Within DFT-r2SCAN, HoNiGa2 (Cmcm) is found to have a Vzz at the Ni nucleus of 3.26 ×10²¹ V/m², an EFG asymmetry parameter η at the Ni site of 0.57, a size of the Ni NMR quadrupolar coupling CQ of 12.8 MHz, a highest nuclear quadrupole resonance frequency of nickel of 6.71 MHz, a Vzz at the Ga nucleus of 6.36 ×10²¹ V/m² and an EFG asymmetry parameter η at the Ga site of 0.08. SrBi2O4 (R-3m) was studied in r2SCAN+rVV10, where its mean Sr Bader volume equals 16.8 Å3, its mean Bi Bader volume equals 24.9 Å3 and its mean O Bader volume equals 16.8 Å3.